SbGaS₂Te (Imm2, orthorhombic) by r2SCAN+D3(BJ) (remark: doubtful: the gap is so narrow that the bands may be crossed or inverted) → calculated band gap Eg 0.06 eV
wurtzite aluminium nitride by LDA → crystal density 3.320 g/cm³, ⟨dNN⟩ 1.879 Å, unit-cell parameter a 3.092 Å, unit-cell edge length c 4.953 Å, mean distance d_avg of the 4 nearest atoms from the Al site 1.882 Å; vs lab value: density = 3.26 g/cm³ (2H), a = 3.11, c = 4.98 Å (wurtzite)